Hg2CdSeS2 (100) (Cmc21, orthorhombic), atoms: as cut; r²SCAN+rVV10; ionisation potential from a semi-local functional 5.55 eV; EA (semi-local DFT) 5.30 eV
Ag40ZrSi7O32 (Cm, monoclinic); r²SCANh; formation energy from the elements -1.01 eV atom⁻¹